Within r²SCAN, IrMo (P6̄m2) is found to have a formation energy from the elements of -0.2 eV/atom.
Within PET-OMAD-S (machine-learned potential), NbTiCSi (R3m) is found to have a formation energy from the elements of -0.7 eV/atom.